We ran r2SCAN+rVV10//rev-vdW-DF2 on SiH3SiHSiH3 adsorbed on Si-terminated MnP-type RhSi(011) (axes b < a < c) precovered with 4.4 CH2CHCH2 per nm² (A = 1.58 nm²) (remark: the same calculation in rev-vdW-DF2 missed its lab check on clean surfaces; the layer rearranges into a higher form than its reference, and a lower one may exist; a pose with a barely broken bond is lower; an adsorbed state may be short-lived; an adsorbate has partly split) and found that its adsorption energy relative to that on the clean surface (positive = destabilized) is 1.53 eV. We ran r2SCAN ΔSCF on r2SCAN+rVV10 geometries on a Cl atom (bonded to Mo; one of 2 alike) of intact adsorbed MoOCl4 on bare anatase TiO2(101) (coverage 0.86 per nm²) (remark: its lab check passed, but had no case like this; partly dissociated, with a bond stretched by over 18%; at best metastable, as a reacted form is lower; less sure, as electrons probably drifted into a level that the hole pulls down) and found that its EB(Cl 2p3/2) (adsorbate-free surface E_vac = 0, calibrated to one experimental line) is 203.96 eV. We ran HSE06+D3(BJ)//r2SCAN+rVV10 on a single Co adatom on bare β-Si3N4(0001) (remark: the same calculation in r2SCAN+rVV10 missed its lab check on metal adatoms; the adatom is metastable, as it's lower once it enters or rearranges the surface; the surface is metastable, as it has a lower form) and found that its energy change on adsorbing an isolated atom on the surface (negative if bound) is -4.002 eV. We ran r²SCAN on the complex formed by a Si-for-Al substitution and a Hf-for-Al substitution in aluminum nitride (charge 0, C1 symmetry, local vibrational mode: the only one, mostly of atoms other than the defect's Si, in a phonon gap) (remark: its lab check passed, but had no case like this) and found that its Δω_harm (²⁸Si→³⁰Si at defect Si) is -1.4 cm^-1. We ran binary-encounter-Bethe (BEB) theory on Hartree-Fock orbitals with an ωB97M-V threshold on gaseous In(SH)3 (name: tris(sulfanyl)indium) (remark: this method missed its lab check) and found that its maximum total ionisation cross section by electron impact is 15.4 Å². We ran r2SCAN on HSE06 geometries on the complex formed by a Zn-for-Ga substitution and a Ca-for-Ga substitution in gallium nitride (charge -1, spin 1/2, about Cs symmetry, nucleus: Ca with 4 N at 2.21 to 2.26 Å, part of the defect, 2.23 Å from the atom with the most spin) and found that its CQ(⁴³Ca) is -2.08 MHz and its net unpaired spin inside the atomic Voronoi polyhedron is 0.038 electrons. We ran r2SCAN+rVV10//rev-vdW-DF2 on the reaction Ni(tmeda)Cl2(g) + 3 SiH3N(CH3)2(g) → NiSi2(s) + tmeda(g) + 3 CH3NCH2(g) + SiCl2(g) + 6 H2(g) (tmeda: tetramethylethylenediamine) (remark: this method missed its lab check, putting depositions too far uphill) and found that its ΔE_elec of reaction is 4.97 eV, its ΔG_rxn (200 °C, each gas at 1 bar) is -0.28 eV, its ΔG_rxn (300 °C, each gas at 1 bar) is -1.20 eV and its ΔG_rxn (400 °C, each gas at 1 bar) is -2.12 eV. When the band of the symmetric C-H stretch of CH3 bonded to C (one mode per cell) at the reacting site before the step O-H* + O-ZnEt* → (O)2Zn* + C2H6 (earlier: ZnEt2 binds at O-H and loses Et as C2H6) on amorphous InGaZnO4 slab bearing 6.9 OH per square nanometer of surface (simulation cell of 1.2 nm²) is calculated with PBEsol (remark: one small patch, and a learned potential made the glass), the average length of the stretching bonds is 1.106 Å. When the etch step (*Si)2(*SiF)SiF + CF2(g) → (*Si)(*SiF)SiF-CF2-*Si (CF2 inserting into the Si-Si back bond) on fluorine-passivated Si(100)-2×1 surface with one fluorine atom on each dimer atom (in-plane cell area of 1.18 nm²) is calculated with r2SCAN+rVV10, the ZPE correction to Ea (adsorbed state → TS) is 0.02 eV, the ZPE correction to the transition-state energy relative to the separated reactants is 0.06 eV, the ΔE_ZPE of adsorption into the pre-reaction state is 0.04 eV and the zero-point term in the energy of reaction, referenced to the separated reactants is 0.10 eV. We ran PBEsol on HSE06 geometries on a Cd substitutional in diamond (carbon) (charge -1, spin 1/2, about C3v symmetry, nucleus: C with 4 C at 1.54 to 1.57 Å, 4.7 Å from the atom with the most spin, mean of 3 alike) (remark: a mean over unlike nuclei or directions) and found that its ¹³C isotropic hyperfine parameter a_iso is 4.24 MHz, its dipolar ¹³C hyperfine coupling constant T (A∥ = a_iso + 2T) is 0.36 MHz and its net unpaired spin inside the atomic Voronoi polyhedron is 0.005 electrons. When vanadium (V, which isn't a vacancy) on Si's site next to interstitial H in 4H-SiC (P63mc) (4H polytype, charge 0, spin 1, on the quasi-cubic site of Si, about Cs symmetry, nucleus: Si with 4 C at 1.84 to 1.90 Å, 3.15 Å from the atom with the most spin, mean of 2 alike) is calculated with HSE06, the net unpaired spin inside the atomic Voronoi polyhedron is 0.005 electrons, the s-projected spin magnetization within the atom's PAW sphere is 0.002 electrons and the p-orbital spin population in the atom's PAW sphere is 0.002 electrons. We ran r2SCAN with semicore states on an O atom (bonded to 2 Ga and 2 Zn at 1.89 to 2.10 Å) in amorphous In-Ga-Zn oxide (In:Ga:Zn = 1:4:1) (defect-free, quenched sample 7) (remark: such values missed their lab check; a learned potential made the glass) and found that its ¹⁷O quadrupole coupling constant (C_Q) is 3.11 MHz. We ran PBEsol on a single Co adatom on Al(111) with Ru in a quarter of its top layer (remark: not checked against measurements; a lower site may have been missed; the adatom is metastable, as it's lower once it enters or rearranges the surface; functionals disagree on its spin; the added element's arrangement is assumed) and found that its Ea (exchange mechanism, adatom with surface atom) is 0.248 eV. We ran HSE06 on r2SCAN geometries on an In atom (bonded to 6 O; 2.60 Å from the defect) at interstitial H (charge -1; as a hydroxyl; nearest metals In at 2.6 Å, Zn at 2.6 Å, In at 2.7 Å, Ga at 2.8 Å and Ga at 3.0 Å) in non-crystalline In–Ga–Zn oxide with [In]:[Ga]:[Zn] = 3:2:1 (remark: such values missed their lab check, which had only other elements; a learned potential made the glass; it may ionize in a larger cell; metals trap two of the electrons, and in HSE06 such forms are almost never as stable as charge +1) and found that its nuclear quadrupole interaction constant C_Q(¹¹⁵In) is 204 MHz. We ran HSE06 on r2SCAN geometries on an O atom (bonded to 3 In and 1 Zn; 3.51 Å from the defect) at interstitial H (charge -1; as a hydroxyl; nearest metals In at 2.4 Å, In at 2.5 Å, Zn at 2.6 Å, In at 2.7 Å and In at 2.8 Å) in amorphous In-Zn oxide (In:Zn = 2:1) (remark: such values missed their lab check; a learned potential made the glass; it may ionize in a larger cell; metals trap two of the electrons, and in HSE06 such forms are almost never as stable as charge +1; includes a lasting rearrangement of the glass) and found that its ¹⁷O quadrupole coupling constant (C_Q) is 1.45 MHz. We ran r²SCAN on N on O's site next to interstitial H in Cu2O (Pn-3m) (charge 0, Cs symmetry, local vibrational mode: the 4th highest of 5, in a phonon gap) (remark: its lab check passed, but had no case like this; the structure may be metastable in r2SCAN) and found that its harmonic wavenumber is 502 cm^-1 and its localised-mode wavenumber in the harmonic approximation for ¹⁵N rather than ¹⁴N on the defect's N site is 493 cm^-1.